When HgC<sub>4</sub>N<sub>2</sub>H<sub>4</sub>Cl<sub>2</sub> (space group Imma, no. 74) is calculated with r²SCAN+rVV10, the V<sub>zz</sub> at the N nucleus is -8.14 ×10²¹ V/m², the asymmetry parameter η of the N EFG tensor is 0.22, the abs(C<sub>Q</sub>) for N is 4.02 MHz, the highest zero-field quadrupole resonance frequency of the N nuclei is 3.24 MHz, the V<sub>zz</sub> at the Cl nucleus is -8.59 ×10²¹ V/m² and the asymmetry parameter η of the Cl EFG tensor is 0.18. When manganese scandium selenide (MnSc<sub>3</sub>Se<sub>6</sub>) (space group R3, no. 146) is calculated with r2SCAN, the V<sub>zz</sub> at the Mn nucleus is -0.20 ×10²¹ V/m², the asymmetry parameter η of the Mn EFG tensor is 0.00, the abs(C<sub>Q</sub>) for Mn is 1.61 MHz and the highest zero-field quadrupole resonance frequency of the Mn nuclei is 0.484 MHz. When ScMgZrRu (space group P4mm) is calculated with r2SCAN, the V<sub>zz</sub> at the Ru nucleus is 0.88 ×10²¹ V/m², the asymmetry parameter η of the Ru EFG tensor is 0.00, the abs(C<sub>Q</sub>) for Ru is 9.75 MHz and the highest zero-field quadrupole resonance frequency of the Ru nuclei is 2.93 MHz. When yttrium nickel aluminum germanide (Y<sub>3</sub>NiAl<sub>3</sub>Ge<sub>2</sub>) (space group P-62m, no. 189) is calculated with r2SCAN, the V<sub>zz</sub> at the Al nucleus is -1.72 ×10²¹ V/m², the asymmetry parameter η of the Al EFG tensor is 0.26, the abs(C<sub>Q</sub>) for Al is 6.11 MHz, the highest zero-field quadrupole resonance frequency of the Al nuclei is 1.81 MHz, the V<sub>zz</sub> at the Ge nucleus is -10.5 ×10²¹ V/m² and the asymmetry parameter η of the Ge EFG tensor is 0.00. When IrCuZn3 (space group C2/m) is calculated with r2SCAN, the V<sub>zz</sub> at the Cu nucleus is 1.66 ×10²¹ V/m², the asymmetry parameter η of the Cu EFG tensor is 0.35, the abs(C<sub>Q</sub>) for Cu is 8.85 MHz and the highest zero-field quadrupole resonance frequency of the Cu nuclei is 4.51 MHz. We ran r2SCAN on TbYO<sub>2</sub>Te (space group P2<sub>1</sub>/m, no. 11) and found that its V<sub>zz</sub> at the Y nucleus is 5.70 ×10²¹ V/m², its asymmetry parameter η of the Y EFG tensor is 0.73, its V<sub>zz</sub> at the Te nucleus is 5.33 ×10²¹ V/m² and its asymmetry parameter η of the Te EFG tensor is 0.59. When ScMn2Ni9 (space group P4/mmm) is calculated with r2SCAN, the V<sub>zz</sub> at the Sc nucleus is -0.05 ×10²¹ V/m², the asymmetry parameter η of the Sc EFG tensor is 0.00, the abs(C<sub>Q</sub>) for Sc is 0.268 MHz, the highest zero-field quadrupole resonance frequency of the Sc nuclei is 0.058 MHz, the V<sub>zz</sub> at the Mn nucleus is -0.37 ×10²¹ V/m² and the asymmetry parameter η of the Mn EFG tensor is 0.00. When BaMgCdAs2 (space group P3m1) is calculated with r²SCAN+rVV10, the V<sub>zz</sub> at the Ba nucleus is -2.99 ×10²¹ V/m², the asymmetry parameter η of the Ba EFG tensor is 0.00, the abs(C<sub>Q</sub>) for Ba is 17.1 MHz, the highest zero-field quadrupole resonance frequency of the Ba nuclei is 8.53 MHz, the V<sub>zz</sub> at the Mg nucleus is 0.053 ×10²¹ V/m² and the asymmetry parameter η of the Mg EFG tensor is 0.00. We ran r2SCAN on potassium yttrium osmium oxide (K<sub>3</sub>YOs<sub>2</sub>O<sub>9</sub>) (space group P-3m1, no. 164) and found that its V<sub>zz</sub> at the Y nucleus is -4.04 ×10²¹ V/m² and its asymmetry parameter η of the Y EFG tensor is 0.00. When Cs4Mg2PbSn (space group Amm2) is calculated with r2SCAN, the V<sub>zz</sub> at the Sn nucleus is 3.55 ×10²¹ V/m² and the asymmetry parameter η of the Sn EFG tensor is 0.67. When strontium tin phosphide (Sr<sub>4</sub>SnP) (space group P4/mmm, no. 123) is calculated with r2SCAN, the V<sub>zz</sub> at the Sr nucleus is -1.95 ×10²¹ V/m², the asymmetry parameter η of the Sr EFG tensor is 0.43, the abs(C<sub>Q</sub>) for Sr is 14.4 MHz and the highest zero-field quadrupole resonance frequency of the Sr nuclei is 2.36 MHz. When Ca2MnN3 (space group C2/c) is calculated with r2SCAN, the V<sub>zz</sub> at the Mn nucleus is 1.81 ×10²¹ V/m², the asymmetry parameter η of the Mn EFG tensor is 0.89, the abs(C<sub>Q</sub>) for Mn is 14.5 MHz and the highest zero-field quadrupole resonance frequency of the Mn nuclei is 3.89 MHz. When C<sub>12</sub>H<sub>12</sub>F<sub>3</sub>NO<sub>3</sub>S (space group P1, no. 1) is calculated with r²SCAN+rVV10, the V<sub>zz</sub> at the N nucleus is -8.80 ×10²¹ V/m², the asymmetry parameter η of the N EFG tensor is 0.22, the abs(C<sub>Q</sub>) for N is 4.35 MHz, the highest zero-field quadrupole resonance frequency of the N nuclei is 3.51 MHz, the V<sub>zz</sub> at the S nucleus is 6.74 ×10²¹ V/m² and the asymmetry parameter η of the S EFG tensor is 0.07. When cesium lithium titanium sulfide (Cs<sub>2</sub>Li<sub>2</sub>TiS<sub>4</sub>) (space group P4<sub>2</sub>/mcm, no. 132) is calculated with r²SCAN+rVV10, the V<sub>zz</sub> at the Cs nucleus is -2.54 ×10²¹ V/m², the asymmetry parameter η of the Cs EFG tensor is 0.57, the abs(C<sub>Q</sub>) for Cs is 0.211 MHz, the highest zero-field quadrupole resonance frequency of the Cs nuclei is 0.044 MHz, the V<sub>zz</sub> at the Li nucleus is 0.068 ×10²¹ V/m² and the asymmetry parameter η of the Li EFG tensor is 0.66. We ran r2SCAN on YNbRh2Sb2 (space group Pmn21) and found that its V<sub>zz</sub> at the Y nucleus is -1.97 ×10²¹ V/m², its asymmetry parameter η of the Y EFG tensor is 0.52, its V<sub>zz</sub> at the Nb nucleus is 1.13 ×10²¹ V/m², its asymmetry parameter η of the Nb EFG tensor is 0.47, its abs(C<sub>Q</sub>) for Nb is 8.72 MHz and its highest zero-field quadrupole resonance frequency of the Nb nuclei is 1.43 MHz. We ran r²SCAN+rVV10 on potassium magnesium telluride (K<sub>6</sub>MgTe<sub>4</sub>) (space group P6<sub>3</sub>mc, no. 186) and found that its V<sub>zz</sub> at the Mg nucleus is 0.09 ×10²¹ V/m², its asymmetry parameter η of the Mg EFG tensor is 0.00, its abs(C<sub>Q</sub>) for Mg is 0.433 MHz and its highest zero-field quadrupole resonance frequency of the Mg nuclei is 0.130 MHz.